Simulation summary

Crystal, Case, Theory, Remark, "Eb(solute–V_Ni), neighbouring pair, positive for attraction [eV]", Barrier to jump into a neighbouring Ni vacancy [eV]
Si on Ni's site in amorphous Ni60Nb40, mean over sites, r2SCAN, not checked against measurements; a learned potential made the glass; only 2 sites gave a value; sites were chosen for an easy hop of the host's atom, 0.03, 0.24